Within r²SCAN, a Mo atom occupying a vanadium lattice site in tetragonal ZrV₂B₂ in I4/mmm (1 out of 10) is found to have a N(E) within ~0.4 eV of E_F of 0.443 states/eV per atom.
Within HISS, a Sb atom occupying a Nb lattice site (site 3 of 4) in tetragonal Ta₃Nb₄CN₆ in I4mm (doped with 12.5% antimony) is found to have a N(E) within ~0.4 eV of E_F of 0.295 states/eV per atom.
hexagonal Zr₂Ge in P6̄2m was studied in LDA, where its N(E) within ~0.4 eV of E_F equals 0.773 states/eV per atom.
Cd substituting for Al in B2 PdAl in Pm-3m (1 in 16) was studied in GGA-PBEsol, where its N(E) within ~0.4 eV of E_F equals 0.329 states/eV per atom.